[HSE06] ScAcAgKSe₄ (space group P2/m) (remark: doubtful: the cell and its end members may not have kept one structure): K₂AcScSe₄–Ag₂AcScSe₄ mixing energy (P2/m endmembers as reference) = -2.186 meV/atom